Computed values

## CaBiCuS3 (space group P2_1/m), (001) surface, top layer S, then S and Bi
DFT (r2SCAN) results
surface energy: 0.36 J/m2

## MnNi6Ge (space group P4/mmm), (100) surface, top layer half a plane of NiGe, then 2 Ni
DFT (r2SCAN) results
surface energy: 2.09 J/m2

## Mg2MnTe3 (space group Cc), (010) surface, top layer MgMnTe2, then Mg2Te2
r²SCAN+rVV10 results
surface energy: 0.50 J/m2

## Fe6Ge5 (space group C2/m), (021) surface, top layer 3 Ge, then 2 Fe
DFT (r2SCAN) results
surface energy: 1.19 J/m2

## wolframite-type InVO4 (space group P2/c), (001) surface, ending in O over O
DFT (r2SCAN) results
surface energy: 1.05 J/m2

## HfFeSi (space group Pnma), (001) surface, top layer Hf, then Si
DFT (r2SCAN) results
surface energy: 2.64 J/m2

## BaAuAs (space group P6_3/mmc), (10-12) surface, top layer AuAs, then 2 Ba
r²SCAN+rVV10 results
surface energy: 0.77 J/m2

## RuAl2 (space group Fddd), (001) surface, ending in RuAl2 over RuAl2
DFT (r2SCAN) results
surface energy: 2.07 J/m2

## ScF3 (space group Pm-3m), (110) surface, ending in half a plane of F over ScF
DFT (r2SCAN) results
surface energy: 0.82 J/m2

## VF4 (space group P2_1/c), (20-1) surface, top layer F, then F, F, V and F
r²SCAN+U+rVV10 results
surface energy: 0.38 J/m2

## MnCo4Ga5 (space group P4/mmm), (101) surface, top layer CoGa, then CoGa and MnGa
DFT (r2SCAN) results
surface energy: 1.94 J/m2

## Ca2RhAl3 (space group P6_3/mmc), (10-11) surface, top layer half a plane of Rh, then 2 Al
DFT (r2SCAN) results
surface energy: 1.23 J/m2

## La3Co2Zn2 (space group C2/m), (20-1) surface, top layer half a plane of La, then LaZn
DFT (r2SCAN) results
surface energy: 0.89 J/m2

## Ni3In (space group P63/mmc), (10-11) surface, ending in 2 Ni over NiIn
DFT (r2SCAN) results
surface energy: 1.76 J/m2

## Ba5Bi2O10 (space group Cc), (010) surface, top layer Ba2O2, then O
DFT (r2SCAN) results
surface energy: 0.72 J/m2

## Ca6FeN5 (space group P6_3/mcm), (10-12) surface, top layer Ca, then N, Ca, N, Ca and Fe
DFT (r2SCAN) results
surface energy: 0.84 J/m2